{"formula": "Li6Cu4MgZn4Si5S20", "sg": "I-4", "xc": "r2SCAN", "bulk modulus [GPa]": 62}
{"formula": "AlB3MgO9Sr2", "sg": "P63/m", "xc": "r2SCAN", "bulk modulus [GPa]": 136}
{"formula": "Cu24Ge7Sb", "sg": "Imm2", "xc": "r2SCAN", "bulk modulus [GPa]": 139}
{"formula": "GeOs5Ti4", "sg": "C2/m", "xc": "r2SCAN", "bulk modulus [GPa]": 269}
{"formula": "Tl2Cd2GaTa3O14", "sg": "C2/m", "xc": "r²SCAN+rVV10", "bulk modulus [GPa]": 178}
{"formula": "MgZnSe2", "sg": "Pmc21", "xc": "r2SCAN", "bulk modulus [GPa]": 56}
{"formula": "Pt4Cu5Zn", "sg": "P4/m", "xc": "r2SCAN", "bulk modulus [GPa]": 201}
{"formula": "AsCo2MoScSi", "sg": "Pmn21", "xc": "r²SCAN+rVV10", "bulk modulus [GPa]": 191}